## Cd2MnSbO6 [C2/m]
r2SCAN+U results
effective mass of electrons along the crystallographic b axis: 0.99 m_e
CB effective mass me* at 9° from the a* direction: 26 m_e